First-principles data

When the (11-20) surface of Al3BiAsSb (P3m1) (4.3 Å film) is calculated with r2SCAN, the surface energy is 0.47 J/m2.
When the (110) ordered In0.5Al0.5N surface (No. 122) (slab thickness = 6.6 Å) is calculated with PBEsol, the calculated smallest direct gap is 1.321 eV. In the lab, In0.5Al0.5N (alloy, wurtzite, P63mc) shows an optical gap of 2.56 eV (film, sputtered on sapphire, degenerate n-type 10^20-10^21 cm-3, Burstein-Moss shifted).